Computed values

According to r2SCAN+rVV10, AlN in the flat-layer P6_3/mmc-type hexagonal structure (planarity imposed), with Ca on 16.7% and Hf on 16.7% of cation sites (on a wurtzite-phase (0001) template at -2% epitaxial strain, single quasirandom Al$_{32}$Ca$_{8}$Hf$_{8}$N$_{48}$ supercell) has a CN_eff(N) of 3.0 and a mean bond distance of N to its bonded neighbours of 1.866 Å.

At the r2SCAN + transition-state theory with r2SCAN vibrations level, the Mo adatom on Mo/Si-terminated C11b MoSi2(110) (ideal cut) (remark: this method missed its lab check on pure metals' adatoms; its lowest form is Mo on Si's site plus Si adatom; uses lower magnetic states in which it wasn't relaxed; this ideal face wouldn't be stable in equilibrium; may not be converged with the cell's size) shows a decimal logarithm of the thickness-weighted surface mass diffusivity δD in cm³/s at 100 °C, across [-110], in the stoichiometric crystal of -59.7, a decimal logarithm of the thickness-weighted surface mass diffusivity δD in cm³/s at 300 °C, across [-110], in the stoichiometric crystal of -42.3 and a decimal logarithm of the thickness-weighted surface mass diffusivity δD in cm³/s at 400 °C, across [-110], in the stoichiometric crystal of -37.5.

According to LAK on r2SCAN geometries, a Ga atom (bonded to 4 O; 3.75 Å from the defect) at an O vacancy holding one H (charge +1; as H on metal; the missing O was bonded to 1 In, 2 Ga and 1 Zn; nearest metals Ga at 1.8 Å, In at 2.3 Å, Ga at 2.8 Å, Zn at 2.9 Å and Zn at 3.2 Å) in amorphous 1:4:1 indium-gallium-zinc oxide (remark: such values missed their lab check; a learned potential made the glass) has a C_Q (e²qQ/h) of ⁷¹Ga of -5.4 MHz.

At the ωB97M-V/C-PCM//B3LYP-D4 level, aqueous scission of the Si-Si bond in SiH(OH)-Si by water, assisted by NH$_{3}$, on the edge of a 10-atom silicon cage terminated with H, a cluster model of Si (100) (explicit solvation by 3 extra waters, 1 molar etchant, direct channel, not via an adduct) (remark: this method missed its lab check) shows a G(reactant complex) − G(separated reactants) at 25 °C of 24.2 kJ/mol, a G$_{TS1}$ − ΣG(isolated reactants) at 25 °C (forming Si–O and breaking Si–Si with H transfer) of 53.7 kJ/mol, a G$_{rel}$ of the intermediate after bond scission and attachment of a new group to the center (25 °C, reference: separated reactants) of 19.4 kJ/mol, a ΔG of TS2 vs. separated reactants (H transfer, 25 °C) of 39.5 kJ/mol and a relative free energy of the product complex (PC) at 25 °C, with the sum of the isolated reactants set to zero of -49.1 kJ/mol.

At the LAK + Landauer transport level, asymmetric Σ75 boundary between bcc Mo grains with (3 -4 0) and (2 -11 10) boundary planes, misorientation 52.2°, with an interstitial N atom (rank 104 among 147 sites, lowest MLIP energy first, solute density 0.67 nm⁻²) (remark: the same calculation in r2SCAN missed its lab check on pure metals' clean boundaries) shows an additional specific resistance due to the solute of 0.079 fΩ m², a specific resistance (resistance × area) of 1.08 fΩ m², a mean electron reflectivity seen from the (3 -4 0) grain of 55.4 %, a mean electron reflectivity seen from the (2 -11 10) grain of 54.7 % and a Landauer conductance divided by cross-sectional area of 0.5109 ×10¹⁵ S/m².

According to r2SCAN meta-GGA, an In atom (bonded to 5 O at 2.08 to 2.33 Å) in amorphous ternary oxide containing indium and gallium in a mole ratio of 1 to 1 (pristine, quenched model 6) (remark: such values missed their lab check, which had only other elements; a learned potential made the glass) has a ¹¹⁵In quadrupolar coupling constant C_Q of -180 MHz and an electric field gradient asymmetry parameter of 0.56.

According to r2SCAN meta-GGA, S trapped at a vacancy of N in tantalum nitride (P-62m, No. 189) (S adjacent to 5 Ta and 2 N) has a shortest S-Ta interatomic distance of 2.22 Å, a shortest S-N interatomic distance of 2.80 Å and a d(S–V_N) with the vacancy at the nearest ideal N site of 0.12 Å.

According to transition-state theory on r2SCAN+rVV10, the reaction Si-O + HBr → Si-Br + H-O of one molecule with one Si-O bond in amorphous SiOCN with 11% H (modelled as Si40O40N18C10H14) (at one 1.63 Å bond picked for a low transition state, with the attacked Si bonded to 4 O, and the leaving O to 2 Si at an angle of 144° to the bond) (remark: not checked against measurements; the glass is a bond-switching model; rough, as the saddle's unstable mode wasn't resolved; no tunnelling or back reaction) has a log10 prefactor (s⁻¹, incl. ZPE term, 25 °C) of 10.8, a log10 of the reaction rate constant k in s⁻¹ at 400 °C, starting from the molecular precursor state beside the bond of 4.5, a lg r at 400 °C (reaction frequency r per bond in s⁻¹, gas uptake equilibrated at 1 bar) of 1.9, a log10 prefactor (s⁻¹, incl. ZPE term, 400 °C) of 11.1, a log10 of the reaction rate constant k in s⁻¹ at 900 °C, starting from the molecular precursor state beside the bond of 7.4 and a lg r at 900 °C (reaction frequency r per bond in s⁻¹, gas uptake equilibrated at 1 bar) of 3.2.